First-principles data

wurtzite AlN with 2.08% of the anions replaced by As (stress-free, Al48N47As cell, single domain) was studied in DFT-PBEsol (remark: not checked against measurements), where its elastic constant C11 equals 365 GPa, its elastic constant C12 equals 134 GPa, its elastic constant C13 equals 104 GPa, its elastic constant C33 equals 343 GPa and its elastic constant C44 equals 107 GPa.
Within DFT (LDA), polar orthorhombic (Pca21) HfO2 with Ca on 6.25% of the cation sites and W on 6.25% of the cation sites (stress-free, one quasi-random Hf28Ca2W2O64 cell, single domain, axis 1 the long one and 3 along the polarization as counted from fluorite) (remark: not checked against measurements) is found to have an elastic constant C11 of 396 GPa, an elastic constant C22 of 394 GPa, an elastic constant C33 of 379 GPa, an elastic constant C23 of 134 GPa, an elastic constant C13 of 127 GPa and an elastic constant C12 of 159 GPa.
Within r2SCAN+rVV10, polar orthorhombic (Pca21) ZrO2 with Y on 12.5% of the cation sites and compensating vacancies on 3.12% of the O sites ((001) film at -2% biaxial strain, one quasi-random Zr28Y4O62 cell, single domain, axis 1 the long one and 3 along the polarization as counted from fluorite) (remark: not checked against measurements; a more distorted form of the stress-free polar phase is lower; linear only in small strains) is found to have an elastic constant C11 of 318 GPa, an elastic constant C22 of 379 GPa, an elastic constant C33 of 411 GPa, an elastic constant C23 of 161 GPa, an elastic constant C13 of 117 GPa and an elastic constant C12 of 207 GPa.
GaN (wurtzite), Ca content 25% and Nb content 12.5% of cation sites (stress-free, one quasi-random Ga30Ca12Nb6N48 cell, single domain) was studied in hybrid DFT (HSE06) (remark: not checked against measurements), where its elastic constant C11 equals 221 GPa, its elastic constant C12 equals 103 GPa, its elastic constant C13 equals 80 GPa, its elastic constant C33 equals 142 GPa and its elastic constant C44 equals 43 GPa.
Within hybrid DFT (HSE06), wurtzite Zn0.67Mg0.33O with Ga on 4.17% of the cation sites and compensating vacancies on 2.08% of the cation sites (stress-free, one quasi-random Zn29Mg16Ga2O48 cell, single domain) (remark: not checked against measurements) is found to have an elastic constant C11 of 201 GPa, an elastic constant C12 of 108 GPa, an elastic constant C13 of 94 GPa, an elastic constant C33 of 183 GPa and an elastic constant C44 of 46 GPa.
polar orthorhombic (Pca21) HfO2 with Sr on 3.12% of the cation sites, compensating vacancies on 1.56% of the O sites and uncompensated vacancies on 1.56% of the O sites (stress-free, one quasi-random Hf31SrO62 cell, single domain, axis 1 the long one and 3 along the polarization as counted from fluorite) was studied in hybrid DFT (HSE06) (remark: not checked against measurements), where its elastic constant C11 equals 356 GPa, its elastic constant C22 equals 389 GPa, its elastic constant C33 equals 386 GPa, its elastic constant C23 equals 125 GPa, its elastic constant C13 equals 104 GPa and its elastic constant C12 equals 136 GPa.
Within hybrid DFT (HSE06), La–Gd co-doped polar o-phase Hf0.5Zr0.5O2 (Pca2_1) with La on 6.25% and Gd on 6.25% of cation sites, compensated by vacancies on 3.12% of O sites (stress-free, one quasi-random Hf14Zr14La2Gd2O62 cell, single domain, axis 1 the long one and 3 along the polarization as counted from fluorite) (remark: not checked against measurements) is found to have an elastic constant C11 of 297 GPa, an elastic constant C22 of 367 GPa, an elastic constant C33 of 372 GPa, an elastic constant C23 of 129 GPa, an elastic constant C13 of 100 GPa and an elastic constant C12 of 124 GPa.